Calculated properties

Calculations on Sr$_3$Ga$_3$Ge$_2$NbO$_{14}$ [P321, No. 150] with r²SCAN yield a shear elastic modulus of 46.7 GPa, a Young's modulus of 121 GPa, a Poisson's ratio of 0.30, a mass density of 4.97 g cm⁻³, a K of 99.9 GPa and an elastic anisotropy index Aᵁ of 0.17. Calculations on the Ni-Pd compound Ni$_2$Pd$_3$ [C2/c, No. 15] with r²SCAN yield a cell volume per atom of 13.5 A^3/atom. Calculations on the Sr-Pd-Ag-Ga compound SrPdAgGa$_2$ [P4/nmm, No. 129] with r²SCAN yield a C$_{abs}$/V of a small sphere in water (400–700 nm) of 30 μm²/μm³ and a C$_{abs}$/V of a small sphere in water (700–1350 nm) of 3.2 μm²/μm³. Calculations on Hf2Ta3Ru [P63/mmc] with r²SCAN yield a partial DOS of Hf 5d states at E$_F$ per eV and Hf atom of 0.36, a partial DOS of Ta 5d states at E$_F$ per eV and Ta atom of 0.40 and a partial DOS of Ru 4d states at E$_F$ per eV and Ru atom of 0.15. With r²SCAN, we obtain for Ag2SeO4 [Fddd] an average Bader volume per Ag atom of 19.0 Å³, an average Bader volume per Se atom of 8.3 Å³ and an average Bader volume per O atom of 14.2 Å³. Calculations on Sc$_6$CO$_2$N$_3$ [C2/m, No. 12] with r²SCAN yield a C$_{abs}$/V of a small sphere in water (400–700 nm) of 9.0 μm²/μm³ and a C$_{abs}$/V of a small sphere in water (700–1350 nm) of 22 μm²/μm³. Calculations on AlCrW$_2$O$_8$ (aluminum chromium tungsten oxide) [P2/c, No. 13] with r2SCAN+U yield a distance to the convex hull of 48 meV per atom and a mass density of 7.74 g cm⁻³. With r2SCAN+U, we obtain for MnVO3 [P-1] an E$_{form}$ of -2.33 eV/atom.